Computed values

Compound  Symmetry  Case  Functional  κL along c at 300 K (r2SCAN+U, phonon BTE) [W/m-K]
triclinic V2PdO6  No. 2  temperature: 300  r2SCAN+U  7.32